First-principles data

1. tetragonal Fe3MnLa4Si4 [I-42m]: DFT-PBEsol crystallographic density D_x 6.381 g/cm³, mean distance to the closest neighbouring atom 2.538 Å, cell length a 5.725 Å, cell parameter along the c axis 14.14 Å, avg. distance from Fe to its 4 NNs 2.311 Å, avg. distance from Mn to its 4 NNs 2.350 Å
2. monoclinic Ge5Si11 [Pm], neutral Ge vacancy defect (site 4 of 5), cell size N_atoms = 32: DFT-PBE calculated gap between the highest occupied and lowest unoccupied levels 0.000 eV
3. Mo2N [R-3m], (11-20) surface, 5.8 Å film: RPBE calculated E_gap 0.00 eV; vs measured: bulk Mo2N (phase not stated): band gap = 0 eV (a metal, no gap)
4. CaMgC4 [Cm]: PBEsol+D3 (remark: doubtful: it includes the strain energy of another functional's geometry) E_form 0.32 eV per atom
5. hcp lead (0001), slab thickness = 17.5 Å: DFT (LDA) density of states N(E) averaged over approximately E_F ± 0.2 eV 0.494 states/eV per atom
6. monoclinic Nb4S3Se2Te3 [Pm]: SCAN density of states N(E) averaged over approximately E_F ± 0.4 eV 0.631 states/eV per atom
7. alpha-gadolinium: DFT-PBE (remark: doubtful) density of states N(E) averaged over approximately E_F ± 0.2 eV 1.657 states/eV per atom, spin polarisation of the electronic states near the Fermi level -29.58 %
8. rhombohedral ZrMnO3 [R3c]: DFT-PBE calculated widest DOS gap near the Fermi level E_F 1.994 eV, calculated gap between the highest occupied and lowest unoccupied levels 1.994 eV
9. orthorhombic AlGaAs2 (110) [Pmn21], slab thickness = 7.2 Å: DFT-PBEsol electron affinity χ 3.85 eV
10. rhombohedral Ga2CS (11-20) [R3m], slab thickness = 10.5 Å: DFT-PBEsol IP 5.10 eV
11. triclinic ZrHfBr2Cl6 [P1]: PBE+D3(BJ) (remark: doubtful) hole effective mass m_h* harmonically averaged over directions 2.304 m_0
12. fcc copper, neutral Cu vacancy, cell size N_atoms = 27: DFT-r2SCAN density of states N(E) averaged over approximately E_F ± 0.4 eV 0.258 states/eV per atom